AuAlPt2F12 [P-1]
functional: PET-MAD-S 1.6 (machine-learned potential)
remark: without LO-TO splitting
maximum zone-center phonon frequency (no LO-TO splitting): 626 cm⁻¹

Sc2YBN4 [I4/mmm, #139]
functional: GGA-PBEsol
remark: without LO-TO splitting
maximum zone-center phonon frequency (no LO-TO splitting): 901 cm⁻¹

PHF2 [P212121], -2.25% biaxial strain in the (001) plane, other dimensions held
functional: rev-vdW-DF2
total energy per atom referenced to zero strain: 1.198 meV atom⁻¹
⟨σ∥⟩ (tension positive): -0.640 GPa

LiIn3 [Pm-3m]
functional: r²SCAN
polycrystalline longitudinal sound velocity: 2.991 km s⁻¹
shear sound speed (polycrystalline): 1.409 km s⁻¹
θD from elastic constants: 166.1 K

NbVO4 [P-42_1m, #113], antiferromagnetic order between adjacent (100) planes
functional: r²SCAN
calculated band gap: 0.25 eV

MoAs [P63/mmc]
functional: GGA-PBE
average DOS within approximately ±0.2 eV of the Fermi level: 0.508 states/eV per atom
average Fermi velocity: 5.238 10⁵ m/s

yttrium scandate (YScO3) [R-3c, #167], P = 4.5 GPa
functional: r²SCAN
lattice constant a: 5.612 Å
c lattice constant: 13.42 Å
D_calc: 4.951 g/cm³
mean nearest-neighbour distance: 2.089 Å
min. O–1NN distance: 2.067 Å
longest O bond length in the first coordination shell: 2.174 Å
experiment: YScO3 (perovskite, Pnma) at ambient pressure: density = 4.931 g/cm³ (from unit-cell volume)

Co6MgSi6 [P6/mmm, #191]
functional: r²SCAN
average DOS within approximately ±0.4 eV of the Fermi level: 0.420 states/eV per atom

PbSi5C3Ge3 [Cm]
functional: r²SCAN
D_calc: 5.133 g/cm³
mean nearest-neighbour distance: 2.062 Å
lattice constant a: 20.01 Å
length of lattice vector b: 3.140 Å
c lattice constant: 6.205 Å
cell angle beta (conventional cell): 93.56 degrees

Al3CuNi [P-3m1, #164], in the PtCuAl3 lattice
functional: GGA-PBE
mean nearest-neighbour distance: 2.511 Å
Ni-site bond length averaged over the 11 nearest neighbours: 2.648 Å

Pd2PSb2Cl [P2_1, #4]
functional: r²SCAN
calculated band gap: 0.00 eV

TaAlN2 [P-3m1]
functional: LAK
average DOS within approximately ±0.2 eV of the Fermi level: 0.201 states/eV per atom
average Fermi velocity: 5.440 10⁵ m/s

thorium dodecaboride (ThB12) [Fm-3m, #225], P = 5 GPa
functional: r²SCAN
minimum optical phonon frequency ω_min at the Γ point (imaginary modes negative): 257.4 cm⁻¹

monoclinic sodium nickelate, -3.6% biaxial (001) strain at constant perpendicular cell length
functional: r²SCAN
mean nearest-neighbour distance: 1.962 Å
min. O–1NN distance: 1.870 Å
longest O bond length in the first coordination shell: 1.870 Å

TiSi2O6 [C222], -1.2% biaxial strain in the (100) plane
functional: rigid-ion Morse (force field)
atomic volume: 15.3 Å^3/atom

Ga4Br7 [R-3m, #166]
functional: PET-OMAD-S (machine-learned potential)
atomic volume: 30.4 Å^3/atom